Calculated properties

Calculations on orthorhombic Pd₃Li₃Al₂ (space group Pmm2, No. 25) with PBE yield a mean density of states in a window of roughly ±0.4 eV centred on E_F of 0.404 states/eV per atom.
Calculations on substitutional Ta on the Nb site (Ta_Nb) in trigonal Zr₂NbC₂N (space group P3̄m1, No. 164) (1/4 substitution) with r2SCAN yield a mean density of states in a window of roughly ±0.4 eV centred on E_F of 0.252 states/eV per atom.
With LDA, we obtain for a neutral Ga monovacancy (V_Ga) (next to 1 As and 3 Sb) in trigonal Ga₃PAsSb (space group P3m1, No. 156) (calculated in a cell of 24 atoms) a mean density of states in a window of roughly ±0.4 eV centred on E_F of 0.225 states/eV per atom.
Calculations on a neutral B monovacancy (V_B) (next to 2 B and 1 C) in orthorhombic CsB₃C₅ (space group Amm2, No. 38) (calculated in a cell of 36 atoms) with PBEsol yield a mean density of states in a window of roughly ±0.4 eV centred on E_F of 0.163 states/eV per atom.
With WC, we obtain for trigonal Na₂Li (space group P3̄m1, No. 164) a mean density of states in a window of roughly ±0.4 eV centred on E_F of 0.463 states/eV per atom, a directionally averaged bare plasma frequency of 5.884 eV, a free-carrier plasma energy in the ab plane of 5.950 eV, a ħω_p,c of 5.750 eV, a directionally averaged resistivity–mean free path product of 13.73 10⁻¹⁶ Ω m² and a basal-plane ρλ of 13.44 10⁻¹⁶ Ω m².
Calculations on substitutional Se on the Sb site (Se_Sb) (next to 1 Al and 3 Ga) in trigonal Ga₂AlPSb₂ (space group P3m1, No. 156) (1/8 substitution) with r2SCAN yield a mean density of states in a window of roughly ±0.4 eV centred on E_F of 0.170 states/eV per atom.
With PBE, we obtain for orthorhombic PtPdNi₂ (space group Pmmm, No. 47) a mean density of states in a window of roughly ±0.4 eV centred on E_F of 1.473 states/eV per atom, a near-E_F spin polarization of -51.45 % and a highest spin magnetic moment among all atomic sites of 0.798 μ_B.
With PBEsol, we obtain for trigonal Ru₂Co₄PtGe₂Si₂ (space group P3m1, No. 156) a mean density of states in a window of roughly ±0.4 eV centred on E_F of 0.952 states/eV per atom, a near-E_F spin polarization of -5.51 % and a highest spin magnetic moment among all atomic sites of 1.130 μ_B.
With rev-vdW-DF2, we obtain for a neutral Pt vacancy in PtSSe (space group P21/m) (24-atom cell) (remark: doubtful: the average over energy may be far from the value at the Fermi level itself, and can even change the other way) a mean density of states in a window of roughly ±0.4 eV centred on E_F of 0.313 states/eV per atom.
Calculations on neutral antisite Zr on the Ta sublattice (Zr_Ta) (site 2 of 2) in monoclinic HfZrTa₂S₈ (space group P2/m, No. 10) (calculated in a cell of 24 atoms) with PBE+D3(BJ) yield a mean density of states in a window of roughly ±0.4 eV centred on E_F of 0.301 states/eV per atom.
With LDA, we obtain for L11 PdPt (space group R-3m) (remark: doubtful) a mean density of states in a window of roughly ±0.4 eV centred on E_F of 1.523 states/eV per atom.
Calculations on monoclinic ordered Nb₀.₂₅Ta₀.₇₅Se₂ (space group C2/m, No. 12) with optB88-vdW yield a mean density of states in a window of roughly ±0.4 eV centred on E_F of 0.622 states/eV per atom.
Calculations on a neutral Pt-on-Se antisite (site 2 of 4) in Pt5S2Se8 (space group P-3m1) (45-atom cell) with r2SCAN yield a mean density of states in a window of roughly ±0.4 eV centred on E_F of 0.178 states/eV per atom.
Calculations on a neutral C interstitial (Cᵢ) in trigonal VTaNbC₃ (space group P3m1, No. 156) (calculated in a cell of 24 atoms) with optB88-vdW yield a mean density of states in a window of roughly ±0.4 eV centred on E_F of 0.410 states/eV per atom.
With r2SCAN, we obtain for trigonal ordered ZrS₁.₅Se₀.₅ (space group P3m1, No. 156) a mean density of states in a window of roughly ±0.4 eV centred on E_F of 0.160 states/eV per atom.
Calculations on neutral H in an interstitial position (Hᵢ) in orthorhombic TaW₂ (space group Fmmm, No. 69) (calculated in a cell of 36 atoms) with PBEsol yield a mean density of states in a window of roughly ±0.4 eV centred on E_F of 0.444 states/eV per atom.
With r2SCAN+SOC, we obtain for trigonal BaCaGa₄P₄ (space group P3̄m1, No. 164) a mean density of states in a window of roughly ±0.4 eV centred on E_F of 0.040 states/eV per atom.
Calculations on Li2AgBi (space group F-43m) with PBEsol yield a mean density of states in a window of roughly ±0.4 eV centred on E_F of 0.087 states/eV per atom.
With r2SCAN, we obtain for substitutional Sr on the La site (Sr_La) in cubic LaB₆ (lanthanum hexaboride) (space group Pm3̄m, No. 221) (1/4 substitution) a mean density of states in a window of roughly ±0.4 eV centred on E_F of 0.114 states/eV per atom.
With optB88-vdW, we obtain for substitutional Co on the Ni site (Co_Ni) (site 2 of 5) in tetragonal MnFe₃Ni₁₂ (space group P4/mmm, No. 123) (8.33% Co-doped) a mean density of states in a window of roughly ±0.4 eV centred on E_F of 0.959 states/eV per atom, a near-E_F spin polarization of -33.93 %, a net μ_spin per cell of 19.18 μ_B and a highest spin magnetic moment among all atomic sites of 2.959 μ_B.
Calculations on Cs substituting for Ba in Ba2Ag2PBi (space group P-6m2) (25% Cs) with PBEsol yield a mean density of states in a window of roughly ±0.4 eV centred on E_F of 0.206 states/eV per atom.
Calculations on Ge substituting for Sn (next to 7 La and 2 Sn) in La3Sn4 (space group P21/m) (1 in 16) with LDA yield a mean density of states in a window of roughly ±0.4 eV centred on E_F of 0.530 states/eV per atom.
Calculations on Hf3CrN4 (space group P4/mmm) with vdW-DF2 yield a mean density of states in a window of roughly ±0.4 eV centred on E_F of 0.332 states/eV per atom, a near-E_F spin polarization of 13.58 % and a highest spin magnetic moment among all atomic sites of 2.819 μ_B.
Calculations on CoNi3Si8 (space group P4/mmm) with r2SCAN+rVV10 yield a mean density of states in a window of roughly ±0.4 eV centred on E_F of 0.151 states/eV per atom.
Calculations on rhombohedral Tl₃GaAl₄ (space group R3̄m, No. 166) with PBE yield a mean density of states in a window of roughly ±0.4 eV centred on E_F of 0.470 states/eV per atom.
Calculations on hexagonal WMo₂C₃ (space group P6̄m2, No. 187) with r2SCAN yield a mean density of states in a window of roughly ±0.4 eV centred on E_F of 0.187 states/eV per atom.
With r2SCAN, we obtain for orthorhombic TaVC₂ (space group Pmm2, No. 25) a mean density of states in a window of roughly ±0.4 eV centred on E_F of 0.379 states/eV per atom, a near-E_F spin polarization of 5.39 % and a highest spin magnetic moment among all atomic sites of 0.856 μ_B.
With r2SCAN+D3(BJ), we obtain for substitutional I on the Se site (I_Se) (site 2 of 2) in trigonal Hf₂SSe₂Te (space group P3m1, No. 156) (5.56% I-doped) (remark: doubtful) a mean density of states in a window of roughly ±0.4 eV centred on E_F of 0.154 states/eV per atom.
Calculations on a neutral Si monovacancy (V_Si) in hexagonal Ti₃C₂Si (space group P6₃/mmc, No. 194) (calculated in a cell of 48 atoms) with LDA yield a mean density of states in a window of roughly ±0.4 eV centred on E_F of 0.351 states/eV per atom.
With PBEsol, we obtain for L21 Co₂FeSi (remark: doubtful) a mean density of states in a window of roughly ±0.4 eV centred on E_F of 0.791 states/eV per atom and a near-E_F spin polarization of -48.59 %.
With PBE, we obtain for monoclinic Li₂ScAg₂ (space group C2/m, No. 12) a mean density of states in a window of roughly ±0.4 eV centred on E_F of 0.458 states/eV per atom.
Calculations on rhombohedral Pd₃Ni₄ (space group R3̄m, No. 166) with PBE yield a mean density of states in a window of roughly ±0.4 eV centred on E_F of 1.530 states/eV per atom, a near-E_F spin polarization of -52.99 % and a highest spin magnetic moment among all atomic sites of 0.795 μ_B.